Computed values

Formula; System; Theory; Remark; Result
doubly H-occupied O vacancy in amorphous indium zinc oxide (In/Zn = 1/3); averaged across sites; DD-PBE0 + transition-state theory with r2SCAN prefactors; "a learned potential made the glass; not checked against measurements; in r2SCAN it would probably ionise first at some sites; a larger cell would probably lower r2SCAN's barrier at some sites"; "decimal logarithm of the per-second rate of the lowest-barrier step from two metal-bonded H to one metal-bonded H plus a hydroxyl group at 100 °C, charge 0 -3.1; decimal logarithm of the per-second rate of the lowest-barrier step from two metal-bonded H to one metal-bonded H plus a hydroxyl group at 250 °C, charge 0 1.5; decimal logarithm of the per-second rate of the lowest-barrier step from two metal-bonded H to one metal-bonded H plus a hydroxyl group at 400 °C, charge 0 4.1"
doubly H-occupied O vacancy in amorphous indium gallium oxide (In/Ga = 1/5); averaged across sites; HISS + transition-state theory with r2SCAN prefactors; "a learned potential made the glass; not checked against measurements"; "decimal logarithm of the per-second rate of the lowest-barrier step from two metal-bonded H to one metal-bonded H plus a hydroxyl group at 100 °C, charge 0 -3.7; decimal logarithm of the per-second rate of the lowest-barrier step from two metal-bonded H to one metal-bonded H plus a hydroxyl group at 250 °C, charge 0 1.1; decimal logarithm of the per-second rate of the lowest-barrier step from two metal-bonded H to one metal-bonded H plus a hydroxyl group at 400 °C, charge 0 3.8"
an O vacancy holding two H in amorphous In-Ga-Zn oxide (In:Ga:Zn = 2:1:1); mean over sites; HSE06 (relaxed in HSE06) + transition-state theory with r2SCAN prefactors; "a learned potential made the glass; not checked against measurements; a larger cell would probably lower r2SCAN's barrier at some sites"; "log10 of the lowest-barrier reaction rate (per second) from two H on metals to H₂ at 100 °C in charge state 0 -4.2; log10 of the lowest-barrier reaction rate (per second) from two H on metals to H₂ at 250 °C in charge state 0 0.9; log10 of the lowest-barrier reaction rate (per second) from two H on metals to H₂ at 400 °C in charge state 0 3.7"
an O vacancy holding one H in amorphous InGaZnO4 of low density (5.24 g/cm³); mean over sites; DD-PBE0 + transition-state theory with r2SCAN prefactors; "a learned potential made the glass; not checked against measurements"; "base-10 logarithm of the transition-state-theory rate (per second) of the lowest-barrier H hop between metal neighbors, q = +1, 100 °C -4.5; base-10 logarithm of the transition-state-theory rate (per second) of the lowest-barrier H hop between metal neighbors, q = +1, 250 °C 0.6; base-10 logarithm of the transition-state-theory rate (per second) of the lowest-barrier H hop between metal neighbors, q = +1, 400 °C 3.4"
molecular H₂ interstitial defect in amorphous GaZnO (Ga/Zn = 1/1); mean over near-void sites; r2SCAN + transition-state theory; "a learned potential made the glass; not checked against measurements"; "log10 of the per-second rate of H₂ relocation over the lowest barrier, 0 charge state, 100 °C 1.5; log10 of the per-second rate of H₂ relocation over the lowest barrier, 0 charge state, 250 °C 4.6; log10 of the per-second rate of H₂ relocation over the lowest barrier, 0 charge state, 400 °C 6.2"
one H atom captured in an O vacancy in a-InGaZnO_x (In:Ga:Zn = 1:3:6); averaged across sites; DD-PBE0 + transition-state theory with r2SCAN prefactors; "a learned potential made the glass; not checked against measurements"; "base-10 logarithm of the transition-state-theory rate (per second) of the lowest-barrier H hop between metal neighbors, q = +1, 100 °C -7.1; base-10 logarithm of the transition-state-theory rate (per second) of the lowest-barrier H hop between metal neighbors, q = +1, 250 °C -1.4; base-10 logarithm of the transition-state-theory rate (per second) of the lowest-barrier H hop between metal neighbors, q = +1, 400 °C 1.9"
an O vacancy holding two H in amorphous In-Ga-Zn oxide (In:Ga:Zn = 1:1:4); mean over sites; DD-PBE0 + transition-state theory with r2SCAN prefactors; "a learned potential made the glass; not checked against measurements"; "decimal logarithm of the per-second rate of the lowest-barrier step from two metal-bonded H to one metal-bonded H plus a hydroxyl group at 100 °C, charge 0 -7.7; decimal logarithm of the per-second rate of the lowest-barrier step from two metal-bonded H to one metal-bonded H plus a hydroxyl group at 250 °C, charge 0 -1.9; decimal logarithm of the per-second rate of the lowest-barrier step from two metal-bonded H to one metal-bonded H plus a hydroxyl group at 400 °C, charge 0 1.4"
an O vacancy holding one H in amorphous In-Ga-Zn oxide (In:Ga:Zn = 3:1:2); mean over sites; r2SCAN + transition-state theory; "a learned potential made the glass; not checked against measurements; in r2SCAN it would probably ionise first at some sites"; "order of magnitude (log10) of the per-second rate of the lowest-barrier hop from H on metal to hydroxyl at 100 °C, charge +1 -2.3; order of magnitude (log10) of the per-second rate of the lowest-barrier hop from H on metal to hydroxyl at 250 °C, charge +1 2.1; order of magnitude (log10) of the per-second rate of the lowest-barrier hop from H on metal to hydroxyl at 400 °C, charge +1 4.7"